{"compound": "Ga6InP7", "space_group": "R3", "method": "TM", "remark": "doubtful: it includes the strain energy of another functional's geometry", "E_form [eV per atom]": -0.33}
{"compound": "Al3GaInY2P7", "space_group": "Cm", "method": "DFT-PBEsol", "E_form [eV per atom]": -0.55}
{"compound": "Ba2IrN6", "space_group": "Fm-3m", "method": "RPA@r2SCAN", "E_form [eV per atom]": 1.19}
{"compound": "Y3Si7", "space_group": "Cmmm", "method": "PET-MAD-S 1.6 (machine-learned potential)", "E_form [eV per atom]": -0.35}
{"compound": "FePt2Ge", "space_group": "Fm-3m", "method": "DFT (LDA)", "E_form [eV per atom]": -0.06}
{"compound": "CuBa2LiP2", "space_group": "P-6m2", "method": "N12", "E_form [eV per atom]": -0.70}
{"compound": "Mg6MnAs2", "space_group": "P-62m", "system": "P-62m order with 42% unlike pairs", "method": "MACE-MPA-0 (machine-learned potential)", "remark": "not the ground state", "E_form [eV per atom]": -0.14}
{"compound": "Sn2Ge3C", "space_group": "P3m1", "method": "hybrid DFT (HSE06)", "E_form [eV per atom]": 0.46}
{"compound": "HfNbSe2Te2", "space_group": "P3m1", "method": "BEEF-vdW", "E_form [eV per atom]": -0.79}
{"compound": "RuAu2Br6", "space_group": "R-3", "method": "optPBE-vdW", "E_form [eV per atom]": -0.36}
{"compound": "C12Cl8AuN5O3", "space_group": "C2", "method": "rVV10", "E_form [eV per atom]": -0.03}
{"compound": "AgYS2", "space_group": "C2/m", "method": "DFT (LDA)", "remark": "doubtful: it includes the strain energy of another functional's geometry", "E_form [eV per atom]": -1.42}
{"compound": "ordered CaPtSi0.75Ge0.25", "space_group": "R3", "method": "DFT (LDA)", "E_form [eV per atom]": -0.98}
{"compound": "AgCdSbSe2", "space_group": "P21/m", "method": "DFT-PBEsol", "E_form [eV per atom]": -0.11}
{"compound": "Ni9FeHf2", "space_group": "P4/mmm", "method": "DFT (r2SCAN)", "E_form [eV per atom]": -0.34}
{"compound": "ordered BaMg0.5Zn0.5As2", "space_group": "I-4m2", "method": "WC", "remark": "doubtful: it includes the strain energy of another functional's geometry", "E_form [eV per atom]": -0.84}
{"compound": "Mn4WTi", "space_group": "P-3m1", "method": "SevenNet-0 (machine-learned potential)", "E_form [eV per atom]": -0.28}
{"compound": "GaNb", "space_group": "Pnma", "method": "DFT (r2SCAN)", "E_form [eV per atom]": -0.40}
{"compound": "LaRhH6", "space_group": "R-3m", "method": "DFT-PBEsol", "E_form [eV per atom]": -0.52}
{"compound": "ordered In0.75Al0.25P0.75As0.25", "space_group": "Pmm2", "method": "DFT (r2SCAN)", "E_form [eV per atom]": -0.44}
{"compound": "CoNbSi", "space_group": "F-43m", "method": "DFT (LDA)", "E_form [eV per atom]": -0.75}
{"compound": "CdPdMnTi", "space_group": "Pmmm", "method": "MS0", "remark": "doubtful: it includes the strain energy of another functional's geometry", "E_form [eV per atom]": -0.23}
{"compound": "VMo2WO8", "space_group": "P2/m", "method": "DFT-PBEsol", "E_form [eV per atom]": -2.07}
{"compound": "CdPbS2", "space_group": "P3m1", "method": "DFT (LDA)", "remark": "doubtful: it includes the strain energy of another functional's geometry", "E_form [eV per atom]": -0.46}